Compound & Symmetry & System & Theory & Calculated E$_{gap}$ [eV] \\
\hline
Ga5Al3As4Sb4 & Cm & +2% uniaxial strain along [100] & LDA & 0.00 \\
C$_{2}$HfSi & No. 186 & +1.5% biaxial strain in the (10-10) plane, other dimensions held & HSE06@PBE & 1.75 \\